First-principles data

We ran HSE06+D3(BJ) on VMo3S2Se6 in P3m1 and found that its theoretical E_gap is 0.3 eV.
When RbCsSc2S4 in P-6m2 is calculated with r2SCAN, the lowest optical phonon frequency at Γ (imaginary shown as negative) is 54.85 cm⁻¹, the average high-frequency dielectric constant is 5.214, the orientationally averaged refractive index in the long-wavelength limit is 2.283 and the refractive index difference n_e − n_o is -0.250.
When Ti4N3 in Cmmm is calculated with HSE06, the theoretical E_gap is 0.0 eV.
We ran r2SCAN on V2Co3 in Immm (at p = 12 GPa) and found that its atomic volume is 11 Å3/atom.